DFT results

compound	space group	case	method	remark	result
Zr(OH)3 + F⁻ channel of DEA to gaseous ZrF(OH)3	-	-	r2SCAN-D4//ωB97X-D3(BJ)	not checked against measurements	thermochemical threshold energy at 0 K 3.37 eV
Si(100)-(2×1), with one H on each dimer atom	-	reaction Si-H* + Si2H6 → Si-SiH3* + SiH4, 1.18 nm² cell	ωB97M-V//r2SCAN+rVV10	r2SCAN+rVV10 missed its lab check on barriers	activation barrier (from the adsorbed state) 2.63 eV; transition-state energy (relative to the separated reactants) 2.14 eV
clean Cu(111)	-	reaction [C2H5S]* + Ru(tmm)(CO)3 → [C2H5S]Ru(tmm)(CO)2* + CO (Ru(tmm)(CO)3 = tricarbonyl(trimethylenemethane)ruthenium) at a full inhibitor layer of ethanethiol (bound by EtSH → C2H5S* + ½ H2; 6.1 per nm²), less one molecule per cell,, 1.48 nm² cell	rev-vdW-DF2//r2SCAN+rVV10	not checked against measurements	reaction energy (from the separated reactants to the adsorbed products) 1.17 eV; reaction energy (from the separated reactants to the separated products) 1.24 eV
α-quartz silica	-	Pd_Si, in its lowest form at each charge	HSEsol	the spin is unsure; not checked against measurements	transition level above valence band (+1/0) 0.90 eV; pressure coefficient of the transition level's height above the valence band (+1/0) 52 meV/GPa; pressure coefficient of the transition level's depth below the conduction band (+1/0) 52 meV/GPa
amorphous In-Zn oxide (In:Zn = 1:1)	-	defect-free	LAK ΔSCF on r2SCAN geometries	such values missed their lab check; a learned potential made the glass	change in the mean binding-energy difference O 1s less In 3d (relative to crystalline In2O3, mean over 4 quenched samples) -0.06 eV; change in the mean binding-energy difference O 1s less In 3d (relative to crystalline In2O3, lowest of 4 quenched samples) -0.14 eV; change in the mean binding-energy difference O 1s less In 3d (relative to crystalline In2O3, highest of 4 quenched samples) 0.00 eV; scatter (1σ) of the change in the mean binding-energy difference O 1s less In 3d (over 4 quenched samples) 0.06 eV; change in the mean binding-energy difference O 1s less Zn 2p (relative to crystalline ZnO, mean over 4 quenched samples) -0.52 eV; change in the mean binding-energy difference O 1s less Zn 2p (relative to crystalline ZnO, lowest of 4 quenched samples) -0.58 eV
single O2 molecule on suspended single-layer h-BN containing a one-ring, six-atom vacancy with 6 singly H-terminated edge atoms	-	at the transition state for passing through	r2SCAN+rVV10	the molecule can also react with the sheet	distance of its centre of mass from the sheet's mid-plane 0.10 Å; lateral distance of its centre of mass from the defect's centre 0.11 Å; acute angle between the molecule's axis and the sheet's normal 30 degrees; Bader charge of the molecule -0.05 e; shortest distance from the molecule's O to the sheet's H 2.08 Å; O-O bond length in the molecule 1.228 Å
isolated system of one neutral magnesium atom and one neutral gallium atom	-	lowest electronic state found, the interaction energy over the bare nuclei's repulsion	scalar-relativistic r2SCAN	not checked against measurements	screening function (1.8 Å apart) 0.00112; screening function (2 Å apart) 0.000546; screening function (2.2 Å apart) 0.000122; screening function (2.4 Å apart) -0.000124; screening function (2.6 Å apart) -0.000250
Ge-doped rutile TiO2 (1 Ge replacing Ti in 8 formula units)	-	(001) film at 0% biaxial strain, space group C2/m, the ideal rutile cell's axes a ≤ b, single domain at 0 K and fixed strain	LDA	the same calculation in r2SCAN+rVV10 missed its lab check; undoped rutile TiO2 comes out much too soft	permittivity between fields of ±1 MV/cm (normal to the film) 141; polarization induced by 1 MV/cm (normal to the film) 12.41 μC/cm²; energy density stored at 1 MV/cm (normal to the film) 5.94 J/cm³
gas-phase reaction CHF3 → CF2 + HF	-	-	PBE0-D3(BJ)	-	magnitude of the transition state's imaginary frequency 1238 cm-1; C-F distance in the transition state (breaking bond) 1.977 Å; C-H distance in the transition state (breaking bond) 1.204 Å; F-H distance in the transition state (forming bond) 1.236 Å
the gas-phase abstraction Rh(C2H4)2(acac) + H → Rh(CH3C(O)CHC(CH2)O)(C2H4)2 + H2	-	acac: acetylacetonate	transition-state theory with Eckart tunneling on ωB97M-V//ωB97X-D3(BJ)	not checked against measurements	log10 of the reaction probability per collision (100 °C, high-pressure limit) -5.9; log10 of the reaction probability per collision (200 °C, high-pressure limit) -5.1; log10 of the reaction probability per collision (300 °C, high-pressure limit) -4.6; log10 of the reaction probability per collision (400 °C, high-pressure limit) -4.2
MoOCl2* dissociation to MoOCl* + Cl* at the (321) surface of molybdenum	-	-	harmonic transition-state theory on optB88-vdW//rev-vdW-DF2	the same calculation in rev-vdW-DF2 missed its lab check on barriers; no saddle, as the path falls straight to the products	log10 of the forward rate constant in s⁻¹ (200 °C) 13.0; log10 of the forward rate constant in s⁻¹ (300 °C) 13.1; log10 of the forward rate constant in s⁻¹ (400 °C) 13.1; log10 of the backward rate constant in s⁻¹ (300 °C, per site at unit coverages) 6.6
gas-phase pre-insertion complex of SiH4 and GeH2 leading to GeH3SiH3	-	singlet	PW6B95-D3(BJ)//ωB97X-D3(BJ)	not checked against measurements	enthalpy at 298 K relative to the separated reactants -39.4 kJ/mol
iridium (Ir)	Fm-3m, #225	chlorine diffusing interstitially, at the highest saddle for diffusion in three dimensions, Cl next to 7 Ir	r2SCAN	-	Bader charge of Cl -0.39 e; Bader volume of Cl 10.5 Å³
the reaction CH3C(O)2CHC(CH3)O* → acac* + O* on Co(0001)	-	acac: acetylacetonate	harmonic transition-state theory on optB88-vdW//rev-vdW-DF2	the same calculation in rev-vdW-DF2 missed its lab check on barriers	log10 of the forward rate constant in s⁻¹ (200 °C) 12.1; log10 of the forward rate constant in s⁻¹ (300 °C) 12.3; log10 of the forward rate constant in s⁻¹ (400 °C) 12.4; log10 of the backward rate constant in s⁻¹ (300 °C, per site at unit coverages) 4.5
reaction Sc(acac)2* → Sc(acac)* + acac* on Al/Sc-terminated Al3Sc(111)	-	acac: acetylacetonate	optB88-vdW//rev-vdW-DF2	the same calculation in rev-vdW-DF2 missed its lab check; an earlier saddle may be higher	activation barrier from the adsorbed reactant 0.76 eV
α-Al2O3	R-3c	Ca on Al's site next to interstitial H, charge +1, C1 symmetry, local vibrational mode: the 3rd highest of 3, a bend or wag of H across its bond to O	r2SCAN	-	share of the mode's kinetic energy (on the defect's H) 0.82; share of the mode's kinetic energy (on an O 0.99 Å from the defect's H) 0.08; angle of the motion from the c axis (for the defect's H) 68 degrees